{"formula": "(110)-oriented Cs2Te3 surface", "sg": "Cmc21, orthorhombic", "xc": "DFT-r2SCAN", "surface energy per unit area [J m⁻²]": 0.1}
{"formula": "r-boron monosulfide", "xc": "r2SCAN+rVV10", "mass per unit volume [g/cm³]": 2.59, "formation energy ΔE_cp relative to the most competing phases [meV atom⁻¹]": -43, "E_coh per atom [eV per atom]": 5.18}
{"formula": "KCu3O2", "sg": "P-3m1, trigonal", "xc": "DD-r2SCANH with spin-orbit coupling", "energy by which the lowest direct gap exceeds the band gap with the DD-r2SCANH functional [eV]": 0.13}
{"formula": "(101)-oriented ZrNb7 surface", "sg": "P4/mmm, tetragonal", "xc": "DFT-r2SCAN", "electron work function [eV]": 3.9}
{"formula": "2H-tungsten(IV) telluride", "sg": "P63/mmc, hexagonal", "xc": "rev-vdW-DF2", "magnetic moment [μ_B/atom]": 0.0}
{"formula": "Mg2PdAgGeSb", "sg": "I212121, orthorhombic", "xc": "r2SCAN+rVV10", "polarised reflectance contrast ΔR at 633 nm [points]": 4, "a* − b*": 60}
{"formula": "Na3SrFe2(PO4)3", "sg": "C2/c", "xc": "r2SCAN+U", "G [GPa]": 40, "Young modulus [GPa]": 103}
{"formula": "Er2O2Se (erbium oxyselenide)", "sg": "P-3m1, trigonal", "xc": "DFT-r2SCAN", "bulk modulus B_0 [GPa]": 127}
{"formula": "(110)-oriented As2O2S surface", "sg": "P21/c, monoclinic", "xc": "r2SCAN+rVV10", "surface energy per unit area [J m⁻²]": 0.2}
{"formula": "SbSe2", "sg": "P-3m1, trigonal", "xc": "r2SCAN+rVV10", "mass per unit volume [g/cm³]": 5.83, "E_coh per atom [eV per atom]": 2.92, "electronic density of states at the Fermi level N(E_F) [per eV per atom]": 0.523}
{"formula": "Zn3GeAs2Se2", "sg": "P-4m2, tetragonal", "xc": "DFT-HSE06", "computed minimum direct energy gap [eV]": 0.99, "computed electronic band gap E_g with SOC included [eV]": 0.88}
{"formula": "(111)-oriented Zn4Be3Si3O13 surface", "sg": "P-43n, cubic", "xc": "DFT-r2SCAN", "remark": "may be polar", "surface energy per unit area [J m⁻²]": 1.3}
{"formula": "TiRhPt6BeSi", "sg": "I4mm, tetragonal", "xc": "DFT-r2SCAN", "magnetic moment [μ_B/atom]": 0.0}
{"formula": "RaTe (radium telluride)", "sg": "Fm-3m, cubic", "xc": "r2SCAN+rVV10", "mass per unit volume [g/cm³]": 6.26, "formation energy ΔE_cp relative to the most competing phases [meV atom⁻¹]": -300, "E_coh per atom [eV per atom]": 4.08}
{"formula": "K5CuO2(O2)", "sg": "C2/c, monoclinic", "xc": "r2SCAN+U", "formation enthalpy [eV per atom]": -1.2}
{"formula": "Cd2ZnBe7Te10", "sg": "P-4m2, tetragonal", "case": "temperature: 300", "xc": "r2SCAN+rVV10", "κ_L along c at 300 K (r2SCAN-BTE) [W/(m·K)]": 2.87}